formula  symmetry  system  theory  remark  result
tungsten molybdenum selenide (WMoSe4)  P-6m2  +2.25% biaxial strain in the (0001) plane  GFN1-xTB (tight binding)  -  ΔE vs. the undeformed cell 10.53 meV atom⁻¹; mean biaxial stress (tension positive) 3.730 GPa
SnSiO4  I4_1md  +2.4% biaxial strain in the (001) plane, other dimensions held  rigid-ion Morse (force field)  -  ΔE vs. the undeformed cell 16.32 meV atom⁻¹; mean biaxial stress (tension positive) 9.828 GPa
lithium tantalum niobium oxide (Li2TaNbO6)  R-3  -1% biaxial strain in the (0001) plane  SevenNet-l3i5 (machine-learned potential)  -  ΔE vs. the undeformed cell 1.569 meV atom⁻¹; mean biaxial stress (tension positive) -2.292 GPa
cadmium mercury telluride (CdHgTe2)  P3m1  +2% biaxial strain in the (0001) plane, other dimensions held  TPSS  -  ΔE vs. the undeformed cell 6.985 meV atom⁻¹; mean biaxial stress (tension positive) 1.475 GPa
intermetallic Ti5Nb  Pmmm  -2.4% biaxial strain in the (010) plane  PET-MAD-S 1.6 (machine-learned potential)  doubtful: it relaxed to a cell whose proportions differ from the given one's by over 8%  ΔE vs. the undeformed cell 5.994 meV atom⁻¹; mean biaxial stress (tension positive) -1.172 GPa
vanadium niobium oxide (VNbO4)  Cmmm  -1.2% uniaxial strain along [100]  MACE-MPA-0 (machine-learned potential)  -  ΔE vs. the undeformed cell 1.804 meV atom⁻¹; σ_uniaxial (tensile > 0) -4.161 GPa
GeSi3O8  Cmmm  +3.38% shear strain between [010] and [001]  DFT (PBEsol)  -  ΔE vs. the undeformed cell 5.617 meV atom⁻¹; σ_shear 6.465 GPa
Cs2HfI6  Fm-3m  +3% biaxial strain in the (110) plane, other dimensions held  RPBE  -  ΔE vs. the undeformed cell 2.507 meV atom⁻¹; mean biaxial stress (tension positive) 0.237 GPa
SnSSe  P3m1  -1.2% biaxial strain in the (0001) plane  r²SCAN+D3(BJ)  -  ΔE vs. the undeformed cell 3.426 meV atom⁻¹; mean biaxial stress (tension positive) -1.852 GPa
MoSe2  -  sheet, +2% biaxial strain in its plane  GFN1-xTB (tight binding)  -  ΔE vs. the undeformed cell 7.515 meV atom⁻¹; mean in-plane 2D stress (positive = tensile) 1.777 N/m
titanium molybdenum silicide (TiMoSi4)  Amm2  -2.4% biaxial strain in the (100) plane  SevenNet-l3i5 (machine-learned potential)  -  ΔE vs. the undeformed cell 6.280 meV atom⁻¹; mean biaxial stress (tension positive) -2.860 GPa
MgSiO3  R3c  -3% uniaxial strain along [0001]  rigid-ion Morse (force field)  -  ΔE vs. the undeformed cell 7.763 meV atom⁻¹; σ_uniaxial (tensile > 0) -9.413 GPa
La4TeS3O4  Cm  -1% biaxial strain in the (100) plane  DFT (PBE)  -  ΔE vs. the undeformed cell 1.751 meV atom⁻¹; mean biaxial stress (tension positive) -1.260 GPa
intermetallic RhPtAl2  P4/mmm  -2.25% biaxial strain in the (001) plane, other dimensions held  PET-MAD-S 1.6 (machine-learned potential)  -  ΔE vs. the undeformed cell 17.02 meV atom⁻¹; mean biaxial stress (tension positive) -9.139 GPa
Ba2SrCaTi4O12  I4/mmm  -2% biaxial strain in the (110) plane  DFT-LDA  doubtful  ΔE vs. the undeformed cell 12.07 meV atom⁻¹
tantalum niobium nitride (Ta2NbN3)  P-6m2  +0.8% uniaxial strain along [1-100]  MACE-MPA-0 (machine-learned potential)  -  ΔE vs. the undeformed cell 1.158 meV atom⁻¹; σ_uniaxial (tensile > 0) 4.267 GPa
Na2LaYO4  C2/m  -3% uniaxial strain along [100]  SevenNet-l3i5 (machine-learned potential)  -  ΔE vs. the undeformed cell 3.626 meV atom⁻¹; σ_uniaxial (tensile > 0) -2.499 GPa
vanadium sulfide (VS2)  -  sheet, +0.75% uniaxial strain along a shortest lattice vector  PET-OMat-S (machine-learned potential)  -  ΔE vs. the undeformed cell 0.413 meV atom⁻¹; uniaxial stress as force per unit width (positive for tension) 0.585 N/m
indium sulfide (InS)  I4/mcm  +0.75% uniaxial strain along [001]  DFT (PBE)  -  ΔE vs. the undeformed cell 0.298 meV atom⁻¹; σ_uniaxial (tensile > 0) 0.570 GPa
intermetallic Fe2Co2PtNi  Amm2  +2% biaxial strain in the (001) plane, other dimensions held  EAM (force field)  -  ΔE vs. the undeformed cell 11.48 meV atom⁻¹; mean biaxial stress (tension positive) 7.582 GPa
ZrWSn2Se4S4  C2/m  +0.75% biaxial strain in the (100) plane  DFT-LDA  -  ΔE vs. the undeformed cell 0.530 meV atom⁻¹; mean biaxial stress (tension positive) 0.486 GPa
scandium aluminum nitride (ScAlN2)  P4/mmm  +2% uniaxial strain along [100], other dimensions held  PET-OMat-S (machine-learned potential)  -  ΔE vs. the undeformed cell 5.468 meV atom⁻¹; σ_uniaxial (tensile > 0) 8.543 GPa
tetragonal TiH2  -  +0.5% biaxial strain in the (110) plane  PET-OMat-S (machine-learned potential)  -  ΔE vs. the undeformed cell 0.022 meV atom⁻¹; mean biaxial stress (tension positive) 0.115 GPa
In3GaSe3S  P3m1  +2.25% shear strain between [1-100] and [0001]  r²SCAN+D3(BJ)  -  ΔE vs. the undeformed cell 0.426 meV atom⁻¹; σ_shear 0.224 GPa